formula, space group, system, method, remark, result, measured
Zr8In4Cd3Ga, I4/mmm, -1.5% [001] uniaxial strain, r2SCAN meta-GGA, -, lattice constant a 6.318 Å; lattice constant c 17.02 Å; density 7.803 g/cm³; mean distance to the nearest neighbour 3.056 Å; shortest distance from In to its first shell of neighbours 3.115 Å; longest distance from In to its first shell of neighbours 3.159 Å, -
NpCu4Al8, I4/mmm, +4.5% equibiaxial strain in (001), DFT (PBEsol), -, lattice constant a 9.132 Å; lattice constant c 4.927 Å; density 5.716 g/cm³; mean distance to the nearest neighbour 2.647 Å; shortest distance from Np to its first shell of neighbours 3.157 Å; longest distance from Np to its first shell of neighbours 3.456 Å, -
Ta2W2S7Te, P3m1, -, r²SCAN+D3(BJ), -, lattice constant a 3.289 Å; lattice constant c 25.06 Å; density 7.653 g/cm³; mean distance to the nearest neighbour 2.464 Å, -
silver aluminum selenide (AgAlSe2), P-4m2, -, HSE06 hybrid DFT, -, lattice constant a 3.946 Å; lattice constant c 6.352 Å; density 4.916 g/cm³; mean distance to the nearest neighbour 2.476 Å; shortest distance from Al to its first shell of neighbours 2.414 Å; longest distance from Al to its first shell of neighbours 2.414 Å, "AgAlSe2 (chalcopyrite, I-42d): density 5.07 g/cm³ (X-ray)"
V3RhPt4, Amm2, external pressure of 12 GPa, r2SCAN meta-GGA, -, lattice constant a 4.327 Å; lattice constant b 5.338 Å; lattice constant c 9.407 Å; density 15.84 g/cm³; mean distance to the nearest neighbour 2.637 Å; shortest distance from Pt to its first shell of neighbours 2.629 Å, -
CoNi7Si2Ge2, Pm, external pressure of 15 GPa, r2SCAN meta-GGA, -, lattice constant a 4.882 Å; lattice constant b 3.654 Å; lattice constant c 6.987 Å; density 8.943 g/cm³; mean distance to the nearest neighbour 2.282 Å; shortest distance from Ge to its first shell of neighbours 2.296 Å, -
MnIrPt6, I4/mmm, -, r2SCAN meta-GGA, -, lattice constant a 5.541 Å; lattice constant c 7.818 Å; density 19.62 g/cm³; mean distance to the nearest neighbour 2.767 Å; shortest distance from Pt to its first shell of neighbours 2.767 Å; longest distance from Pt to its first shell of neighbours 2.770 Å, -
FePdS2, P-6m2, -, DFT (PBEsol), -, lattice constant a 3.055 Å; density 6.397 g/cm³; mean distance to the nearest neighbour 2.242 Å; shortest distance from Pd to its first shell of neighbours 2.261 Å; longest distance from Pd to its first shell of neighbours 2.261 Å, -
Nb3MoRu2, P4/mmm, -1.5% uniaxial strain along [001], r2SCAN meta-GGA, -, lattice constant a 3.202 Å; lattice constant c 9.363 Å; density 9.976 g/cm³; mean distance to the nearest neighbour 2.727 Å; shortest distance from Mo to its first shell of neighbours 2.734 Å; longest distance from Mo to its first shell of neighbours 2.734 Å, -
W2RuAg, Pmm2, external pressure of 4 GPa, r2SCAN meta-GGA, -, lattice constant a 2.783 Å; lattice constant b 4.471 Å; lattice constant c 4.868 Å; density 15.80 g/cm³; mean distance to the nearest neighbour 2.750 Å; mean distance from the Ru site to its 12 nearest neighbours 2.776 Å, -
Cs2Ca2PAs, P4mm, -, DFT (PBEsol), -, lattice constant a 5.081 Å; lattice constant c 8.055 Å; density 3.609 g/cm³; mean distance to the nearest neighbour 3.140 Å, -
MgZn2O3, P3m1, +1.2% [11-20] uniaxial strain, r2SCAN meta-GGA, -, lattice constant a 3.248 Å; lattice constant c 15.43 Å; density 4.744 g/cm³; mean distance to the nearest neighbour 1.972 Å; shortest distance from Mg to its first shell of neighbours 1.960 Å; longest distance from Mg to its first shell of neighbours 1.983 Å, -
Mg3PdAu5Zn3, Imm2, -, r2SCAN meta-GGA, -, lattice constant a 4.470 Å; lattice constant b 13.41 Å; lattice constant c 6.462 Å; density 11.66 g/cm³; mean distance to the nearest neighbour 2.724 Å; shortest distance from Pd to its first shell of neighbours 2.706 Å, -
La2PdCuO6, R-3, +2% equibiaxial strain in (0001), r2SCAN meta-GGA, -, lattice constant a 5.764 Å; lattice constant c 12.97 Å; density 7.260 g/cm³; mean distance to the nearest neighbour 2.108 Å; shortest distance from Cu to its first shell of neighbours 2.026 Å; longest distance from Cu to its first shell of neighbours 2.026 Å, -
C3H3BrN2O3, P21/m, -, HSE06+D3, -, lattice constant a 6.840 Å; lattice constant b 6.386 Å; lattice constant c 7.034 Å; density 2.201 g/cm³; mean distance to the nearest neighbour 1.270 Å; β of the conventional cell 106.7 °, -
FeMn3Pd3, P1, -, DFT (PBEsol), -, lattice constant a 2.677 Å; lattice constant b 4.551 Å; lattice constant c 7.928 Å; density 9.738 g/cm³; mean distance to the nearest neighbour 2.534 Å, -
wurtzite cadmium sulfide, -, -, DFT (PBEsol), -, lattice constant a 4.130 Å; lattice constant c 6.721 Å; density 4.833 g/cm³; mean distance to the nearest neighbour 2.525 Å; shortest distance from Cd to its first shell of neighbours 2.525 Å; longest distance from Cd to its first shell of neighbours 2.530 Å, "a = 4.136, c = 6.714 Å (hexagonal, 300 K), density 4.82 g/cm³ (300 K)"
BaAg2SiS3Se, Cm, -, HSE06 hybrid DFT, -, lattice constant a 8.226 Å; lattice constant b 9.608 Å; lattice constant c 6.330 Å; density 4.795 g/cm³; mean distance to the nearest neighbour 2.401 Å, -
Hf2Te, C2/m, +2% equibiaxial strain in (001), r2SCAN meta-GGA, -, lattice constant a 15.55 Å; lattice constant b 3.827 Å; lattice constant c 9.953 Å; density 10.87 g/cm³; mean distance to the nearest neighbour 2.931 Å; shortest distance from Hf to its first shell of neighbours 2.894 Å, -
MoRuIrO6, P-3m1, at 2 GPa, r2SCAN meta-GGA, -, lattice constant a 3.481 Å; lattice constant c 16.60 Å; density 9.248 g/cm³; mean distance to the nearest neighbour 2.082 Å; shortest distance from Ru to its first shell of neighbours 2.061 Å; longest distance from Ru to its first shell of neighbours 2.124 Å, -
LaY5As6, C2/m, -, r2SCAN meta-GGA, -, lattice constant a 7.215 Å; lattice constant b 12.50 Å; lattice constant c 7.215 Å; density 5.595 g/cm³; mean distance to the nearest neighbour 2.910 Å; β of the conventional cell 109.5 °, -
TaCoAg, Cmcm, -, r2SCAN meta-GGA, -, lattice constant a 2.939 Å; lattice constant b 15.97 Å; lattice constant c 3.913 Å; density 12.57 g/cm³; mean distance to the nearest neighbour 2.518 Å; shortest distance from Ag to its first shell of neighbours 2.554 Å, -
Ta2Ir5RuGe4, I4/mmm, -, r2SCAN meta-GGA, -, lattice constant a 4.110 Å; lattice constant c 20.77 Å; density 16.23 g/cm³; mean distance to the nearest neighbour 2.629 Å; shortest distance from Ir to its first shell of neighbours 2.570 Å; longest distance from Ir to its first shell of neighbours 3.169 Å, -
Mg2CdHgTe4, I-4, +1.5% equibiaxial strain in (001), HSE06 hybrid DFT, -, lattice constant a 6.598 Å; lattice constant c 12.80 Å; density 5.196 g/cm³; mean distance to the nearest neighbour 2.817 Å; shortest distance from Mg to its first shell of neighbours 2.804 Å; longest distance from Mg to its first shell of neighbours 2.806 Å, -
Au12Sn3Sb, Fmm2, -, r2SCAN meta-GGA, -, lattice constant a 10.49 Å; lattice constant b 11.78 Å; lattice constant c 10.01 Å; density 15.27 g/cm³; mean distance to the nearest neighbour 2.874 Å, -
Cr6Al2GaB6, C2/m, -, r2SCAN meta-GGA, -, lattice constant a 6.531 Å; lattice constant b 10.98 Å; lattice constant c 4.125 Å; density 5.932 g/cm³; mean distance to the nearest neighbour 2.011 Å; β of the conventional cell 108.7 °, -
strontium orthostannate (Sr2SnO4), P42/ncm, +2.4% equibiaxial strain in (001), r2SCAN meta-GGA, -, lattice constant a 5.919 Å; lattice constant c 12.30 Å; density 5.518 g/cm³; mean distance to the nearest neighbour 2.165 Å; shortest distance from O to its first shell of neighbours 2.040 Å; longest distance from O to its first shell of neighbours 2.122 Å, -
PtSi2O4, P21/c, -3% [100] uniaxial strain, r²SCAN+rVV10, -, lattice constant a 4.532 Å; lattice constant b 5.709 Å; lattice constant c 6.212 Å; density 7.208 g/cm³; mean distance to the nearest neighbour 1.775 Å; shortest distance from O to its first shell of neighbours 1.728 Å, -
PbMgSe2, Pmmn, -, r²SCAN+rVV10, -, lattice constant a 4.331 Å; lattice constant b 4.495 Å; lattice constant c 11.85 Å; density 5.608 g/cm³; mean distance to the nearest neighbour 2.679 Å; shortest distance from Mg to its first shell of neighbours 2.566 Å, -
GeSiO4, P-421m, +0.8% equibiaxial strain in (001), r2SCAN meta-GGA, -, lattice constant a 4.330 Å; lattice constant c 5.537 Å; density 5.271 g/cm³; mean distance to the nearest neighbour 1.789 Å; shortest distance from O to its first shell of neighbours 1.772 Å; longest distance from O to its first shell of neighbours 1.905 Å, -
MnFe6Ge6, P6/mmm, -, r2SCAN meta-GGA, -, lattice constant a 5.010 Å; lattice constant c 8.106 Å; density 7.781 g/cm³; mean distance to the nearest neighbour 2.522 Å; shortest distance from Mn to its first shell of neighbours 2.742 Å; longest distance from Mn to its first shell of neighbours 3.214 Å, -
VMnIrRh, Pmmm, -, DFT (PBEsol), doubtful, lattice constant a 3.622 Å; lattice constant b 3.769 Å; lattice constant c 3.785 Å; density 12.89 g/cm³; mean distance to the nearest neighbour 2.614 Å; shortest distance from Mn to its first shell of neighbours 2.614 Å, -